Computed values

formula & symmetry & system & method & remark & result \\
\hline
clean 2×1-reconstructed Si(001) surface & - & band of the symmetric Si-H stretch of SiH3 bonded to Sn (one mode per cell) at the reacting site after the step SiH4(g) → SiH3* + H* (at the two atoms of one dimer (bare Si and bare Sn)), cell covering 2.4 square nanometres & rev-vdW-DF2 & the product may have lower forms & harmonic frequency ω 2124 cm^-1 \\
the aqueous cleavage of the Ge-O bond of GeCl3-OGeH3 (a cluster model of GeO2) by HF & - & 3 further explicit waters, etchant at 1 mol/L, associative path & PBE0-D3(BJ)/SMD//B3LYP-D4 & this method missed its lab check; the change with temperature is unreliable & log10 of the Eyring rate constant per bond (s⁻¹) at 80 °C and 1 M etchant 4.2 \\
indium zinc oxide (amorphous, 1 In per 5 Zn) & - & Zn atom (bonded to 5 O; 3.76 Å from the defect) at an O vacancy (charge +2; the missing O was bonded to 4 Zn; nearest metals Zn at 1.9 Å, Zn at 2.0 Å, Zn at 2.1 Å, Zn at 2.5 Å and Zn at 2.9 Å) & r2SCAN & not checked against measurements; a learned potential made the glass; without the cell's charged background, about 0.2 eV higher per unit of positive charge; with the core hole its sign may differ & Zn 1s XPS binding energy shift (initial-state approximation) referenced to the mean of all Zn sites in the defect-free film 0.18 eV; initial-state Zn 1s core-level binding energy shift relative to the same atom in the defect-free structure 0.04 eV \\
simulation model 2 of a non-crystalline SiO2 layer over non-crystalline InGaZnO4 & - & mean line of the regular Zn atoms inside the amorphous InGaZnO4 in a stack & r2SCAN ΔSCF on HSE06 geometries & one small model of the interface & ECL(Zn 2p3/2) − E_VBM(a-InGaZnO4) on a binding-energy scale calibrated to one measured line 1019.67 eV \\
2H-WSe2 & P63/mmc & O on Se's site, 2H polytype, at the measured lattice, charge 0, C3v symmetry, local vibrational mode: the 3rd highest of 3, mostly of atoms other than the defect's O, in a phonon gap & HSE06 & its lab check passed, but had no case like this & harmonic frequency ω 161 cm^-1 \\
an isolated pair of neutral Mo and Ba atoms & - & lowest electronic state found, spin-unrestricted & scalar-relativistic r2SCAN & - & ⟨S²⟩ at 2.4 Å 6.35; ⟨S²⟩ at 2.6 Å 6.60 \\
gaseous TiOBr & - & name: bromooxotitanium & binary-encounter-Bethe (BEB) theory on Hartree-Fock orbitals with an ωB97M-V threshold & not checked against measurements; its ionization threshold is unsure; Hartree-Fock's electronic state may differ from DFT's & electron-impact total ionization cross section (TICS) at 10 eV 0.127 Å²; electron-impact total ionization cross section (TICS) at 12 eV 0.550 Å²; electron-impact total ionization cross section (TICS) at 15 eV 2.05 Å²; electron-impact total ionization cross section (TICS) at 20 eV 4.28 Å²; electron-impact total ionization cross section (TICS) at 30 eV 6.87 Å²; electron-impact total ionization cross section (TICS) at 50 eV 8.76 Å² \\
the reaction H2O* → OH* + H* on Ir(111) precovered with 13.6 F per nm² & - & 1.03 nm² cell & r2SCAN+rVV10//rev-vdW-DF2 & the same calculation in rev-vdW-DF2 missed its lab check on clean surfaces' barriers & intrinsic activation energy of the surface step, from the adsorbed reactant 2.12 eV; activation energy of the reverse reaction from the separately adsorbed products 0.70 eV; transition-state destabilization relative to the clean surface, both energies referenced to the gas (positive = less stable) -0.36 eV \\
gaseous C5H7N2 (SMILES [CH2]n1[c-][n+](C)cc1) & - & - & ωB97M-V//ωB97X-D3(BJ) & not checked against measurements & EA_adiab 0.33 eV \\
gas-phase reaction CuCl(N2) → CuCl + N2 & - & - & a collision-limit estimate on r2SCAN-D4//PBE0-D3(BJ) & not checked against measurements & log₁₀ of the upper-bound high-pressure-limit rate coefficient in s⁻¹ at 200 °C 1.2; log₁₀ of the upper-bound high-pressure-limit rate coefficient in s⁻¹ at 300 °C 3.9; log₁₀ of the upper-bound high-pressure-limit rate coefficient in s⁻¹ at 400 °C 5.8 \\
N out-diffusion at the Ru(10-10) surface & - & 1.4 N/nm², subsurface (≤ 2.15 Å deep) → surface, most stable site of each & r2SCAN+rVV10 + harmonic transition-state theory on rescaled rev-vdW-DF2 geometries and vibrations & almost no barrier, so only a formal rate & lg(k/s⁻¹) at 200 °C 12.8; lg(k/s⁻¹) at 300 °C 12.8; lg(k/s⁻¹) at 400 °C 12.8 \\
isolated N⁰–Ga⁰ atom pair & - & lowest-lying state found, classical elastic scattering, repulsive part of the interaction, vs. relative kinetic energy & scalar-relativistic MP2 & not checked against measurements & momentum-transfer cross section at 100 eV 2.19 Å²; momentum-transfer cross section at 300 eV 1.23 Å²; momentum-transfer cross section at 1000 eV 0.590 Å²; momentum-transfer cross section at 3000 eV 0.258 Å² \\
zinc-blende SiGe & F-43m, #216 & interstitial Si, an ordered alloy, charge +1, spin 1/2, about C1 symmetry, nucleus: Si with 4 Si at 2.34 to 2.41 Å and 1 Ge at 2.74 Å, part of the defect, 2.41 Å from the atom with the most spin & PBEsol on HSE06 geometries & this charge is never the stable one; sensitive to the k-mesh & spin-up minus spin-down electron count in the atom's Voronoi cell 0.012 electrons \\
interstitial Tl atom in amorphous hydrogenated silicon nitride, a-SiN:H, containing 20 at.% H & - & εF = Eg/2, referenced to the VBM & PBEsol on r2SCAN geometries & not checked against measurements; the glass is a bond-switching model; the guest binds to a flaw of the glass in some cells & ground-state charge state 1 e \\
wurtzite Al0.75Sc0.25N doped with 33.3% Ga on the cation sites & - & cell relaxed to zero stress, single Al20Ga16Sc12N48 SQS, all units switched together via the layered hexagonal phase & r2SCAN & - & ½ΔP on switching, c-axis component 120.3 μC cm⁻² \\
the gas-phase dissociation SF4 → SF3 + F & - & - & ωB97M-V//ωB97X-D3(BJ) & not checked against measurements & bond strength (BDE, 0 K) 4.06 eV \\
fluorinated wurtzite ZnO(10-10), with 11.9 F per nm² & - & Cl atom (in Cl3Hf; bonded to Hf, and to 2 Zn of the surface) of reacted HfCl4 (split into Cl3Hf (on F, O and Zn) and Cl (on Zn)), coverage 0.75 per nm² & r2SCAN ΔSCF on r2SCAN+rVV10 geometries & not checked against measurements; the surface is metastable, as it has a lower form; other products may be lower & Cl 2p3/2 core-electron binding energy shift (ΔCEBE) relative to Cl bound to Hf in an isolated HfCl4 molecule -0.10 eV; Cl 2p3/2 XPS shift due to initial-state effects, relative to Hf-bound Cl in HfCl4 vapor 1.24 eV; Cl 2p3/2 BE shift due to final-state effects, referenced to Cl bound to Hf in HfCl4 vapor -1.34 eV \\
corundum (Al2O3) & - & Ge–vacancy complex (Ge_{Al}–V_{Al}), charge +1, spin 3/2, about C3 symmetry, nucleus: Al with 6 O at 1.82 to 2.00 Å, 1.93 Å from the atom with the most spin, mean of 3 alike & HSE06 & a state with opposed spins is lower; the ground state is unsure & e²qQ/h of ²⁷Al 3.49 MHz; nuclear quadrupole coupling asymmetry η 0.64; spin-up minus spin-down electron count in the atom's Voronoi cell -0.007 electrons; s-orbital spin population in the atom's PAW sphere -0.003 electrons; p-projected spin magnetization within the atom's PAW sphere -0.004 electrons; integrated d spin density inside the atomic PAW sphere -0.001 electrons \\
beta-Si3N4 & P63/m & As on Si's site, charge +1 & HSE06 & - & radial distance R of the 4 nearest N atoms from As 1.77 Å; As–N bond-stretching stiffness for each of the 4 N atoms closest to As 19.3 eV/Å² \\
reaction Ru(PF3)* → Ru* + PF3* on Ru/Si-terminated CsCl-type RuSi(110) & - & - & rev-vdW-DF2 & this method puts whole depositions too far uphill & reaction energy with each species adsorbed separately 0.12 eV \\
clean Co(0001) & - & surface Co atom (bonded to H and 9 Co, and to Si of the adsorbate; 0.1 Å above the adsorbate-free surface's top heavy atom; one of 3 alike) beside reacted SiH4 (split into SiH3 (on Co) and H (on Co)), adsorption density 1.19 nm⁻² & PBEsol ΔSCF on r2SCAN+rVV10 geometries & its lab check passed, but had no case like this; its calibration, in a metal, may not carry over; other products may be lower; about the mean of a spin-split line & Co 2p3/2 core-level binding energy relative to EF (calibrated against one experimental peak) 778.35 eV \\
amorphous InGaZnO4 & - & Ga atom (bonded to 4 O; to 5 O without the defect; 2.36 Å from the defect) at an O vacancy (charge 0; the missing O was bonded to 2 In, 1 Ga and 1 Zn; nearest metals In at 2.0 Å, In at 2.1 Å, Ga at 2.4 Å, Zn at 2.4 Å and In at 3.2 Å) & r2SCAN & not checked against measurements; a learned potential made the glass; with the core hole its sign may differ & Ga 1s XPS binding energy shift (initial-state approximation) referenced to the mean of all Ga sites in the defect-free film 0.30 eV; initial-state Ga 1s core-level binding energy shift relative to the same atom in the defect-free structure 0.24 eV \\
Al-substituted anatase TiO2 with 2 Al on the Ti sublattice and 1 vacancy on the O sublattice per 24 f.u. & - & relaxed to zero stress, lowest-energy configuration sampled & PBEsol & the same calculation in r2SCAN+rVV10 missed its lab check; these methods wrongly put other TiO2 phases below rutile & total energy referenced to the rutile polymorph -56.4 meV per formula unit \\
reaction MoO2Br2* + SiH3* → MoO2Br* + SiH3Br* on Si-terminated hexagonal MoSi2(10-11) & - & - & harmonic transition-state theory on optB88-vdW//rev-vdW-DF2 & the same calculation in rev-vdW-DF2 missed its lab check on barriers & log10 k_fwd (s⁻¹ per site, unit coverages) at 200 °C -1.9; log10 k_fwd (s⁻¹ per site, unit coverages) at 300 °C 0.7; log10 k_fwd (s⁻¹ per site, unit coverages) at 400 °C 2.5; log10 of the reverse rate constant in s⁻¹ at 300 °C, per site at unit coverages 3.5 \\